First-principles data

trigonal Sn4S3Se4Te (P3m1), uniaxial strain ε = -3% along [0001]; r2SCAN+D3(BJ); atomic volume: 25.1 Å³/atom